First-principles data

Compound	Symmetry	Case	Theory	B_0 [GPa]	experiment
NiCo3Al4	P4/mmm	-	GGA-PBEsol	187	-
TiFe2CoNi	P4mm	-	PET-OMat-S (machine-learned potential)	147	-
WRhNi2	P4/mmm	-	GGA-PBEsol	283	-
Ti2Co3Ga	R-3m	-	SevenNet-l3i5 (machine-learned potential)	176	-
LiRhSe2	P-3m1	-	GGA-PBEsol	63	-
Sr2PtGe	R3m	-	r²SCAN	25	-
RbTlP	C2/m	-	r²SCAN	26	-
Hf5MoNi4	P4/mmm	on the lattice of Hf5MoRu4	GGA-PBEsol	133	-
Mo3RuCN	Imm2	-	MACE-MPA-0 (machine-learned potential)	231	-
CuAu-ordered copper gallium sulfide	P-4m2	-	PET-OMat-S (machine-learned potential)	77	CuGaS2 (chalcopyrite, I-42d): bulk modulus 96 GPa
ZrTi3B2	P1	P1 order with 46% unlike pairs	PET-OMat-S (machine-learned potential)	134	-
AuGaGeSe4	I-4	-	MACE-MPA-0 (machine-learned potential)	33	-
V2CrIr9	P4/mmm	-	r²SCAN	333	-
Na2In2S3Te	C2	-	PET-OMat-S (machine-learned potential)	26	-
Pt2CuAl4	I4/mmm	on the lattice of Co2CuAl4	PET-OMat-S (machine-learned potential)	204	-
HfNi2Zn	P4/mmm	-	HSEsol	161	-
AuAg	P21/m	-	EAM (force field)	132	-
potassium pentasulfide (K2S5)	C2/m	-	r²SCAN	23	-
CsK2Cu3C6	C2/m	-	MACE-MPA-0 (machine-learned potential)	36	-
VW4Ge3	I4/mcm	-	PET-OMAD-S (machine-learned potential)	234	-
Ag2AlGaSSe3	P1	-	GGA-PBEsol	49	-
MgHg2SSe2	Cmc21	-	GGA-PBEsol	52	-
C12H32N2Se9	C2	-	r2SCAN+D3(BJ)	8	-
AuRhS2	P63/mmc	-	N12	116	-
antifluorite Mg2Ge	Fm-3m	on the lattice of Mg2Si	r²SCAN	60	unstrained Mg2Ge (Fm-3m): bulk modulus 54.6 GPa (Voigt average from measured stiffnesses)
BaTaO3	Pm-3m	-	DFT-LDA	212	-
Sc2AgCu2	I4/mmm	-	PET-MAD-S 1.6 (machine-learned potential)	88	-
MgMoN2	R-3m	on the lattice of MgTiN2	GGA-PBEsol	250	-
Mg2Hg5STe6	Cm	-	PET-MAD-S 1.6 (machine-learned potential)	39	-
Pt3Ni3Mg2	Pmmm	-	GGA-PBEsol	178	-
SrGeH6	Fm-3m	-	HSE	28	-
HgZnSSe	P2/m	-	PET-OMat-S (machine-learned potential)	63	-